Computed values

Within LDA, intermetallic ZnSnBi$_2$(110) surface (space group I$\bar{4}$2d) (slab thickness = 6.9 Å) (remark: doubtful: it includes the strain energy of another functional's geometry) is found to have a surface energy of 0.50 J/m².